B3LYP-D4/C-PCM with no outer waters run on [NiCl₂(H₂O)₄]⁺ cation in water, oct., spin mult. 2 (remark: spin-contaminated) finished: shortest nickel–chlorine bond length = 2.397 Å, longest Ni–Cl bond distance = 2.404 Å, distance from Ni to the nearest coordinated water oxygen = 2.068 Å, maximum Ni–O(water) bond length = 2.087 Å
B3LYP-D4/C-PCM with no outer waters run on [NiCl₄(H₂O)₂]²⁻ dianion in the aqueous phase, S = 1 state in an octahedral environment (remark: a species may have a lower form) finished: shortest nickel–chlorine bond length = 2.407 Å, longest Ni–Cl bond distance = 2.505 Å, Ni–O distance to the aqua ligand = 2.205 Å